DFT results

SeS2 [R-3m] was studied in r2SCAN+D3(BJ), where its ΔEf equals 0.26 eV atom⁻¹.
Sn2Mn2Y [I4/mmm] was studied in DFT (PBEsol) (remark: not the ground state), where its ΔEf equals -0.16 eV atom⁻¹.
KHg2F5 [Immm] was studied in DFT (PBEsol), where its ΔEf equals -1.74 eV atom⁻¹.
Within PET-OMat-S (machine-learned potential), PtSSe [R-3m] (ordered, space group R-3m, 38% unlike pairs) (remark: doubtful: it includes the strain energy of another functional's geometry) is found to have a ΔEf of -0.36 eV atom⁻¹.
Within DFT (r2SCAN), Tl2ScLuSe4 [P2/m] is found to have a ΔEf of -1.50 eV atom⁻¹.
Within DFT (PBEsol), Hf6Sb2As [P-62m] is found to have a ΔEf of -0.61 eV atom⁻¹.
Within DFT (r2SCAN), Co2OS [Pmmn] is found to have a ΔEf of -0.49 eV atom⁻¹.
Within DFT (PBEsol), OsLiCsO4 [I-4] is found to have a ΔEf of -1.37 eV atom⁻¹.
In3MgCo [Pm-3m] was studied in DFT (r2SCAN), where its ΔEf equals 0.14 eV atom⁻¹.
ordered ScIn0.8Ga0.2 [P4/mmm] was studied in PET-OMAD-S (machine-learned potential), where its ΔEf equals -0.53 eV atom⁻¹.
Cr2Hf3C4N [R3m] was studied in hybrid DFT (HSE06) (remark: doubtful: it includes the strain energy of another functional's geometry), where its ΔEf equals -0.61 eV atom⁻¹.
Within optB88-vdW, Al4CuNi [P3m1] (remark: doubtful: it includes the strain energy of another functional's geometry) is found to have a ΔEf of -0.17 eV atom⁻¹.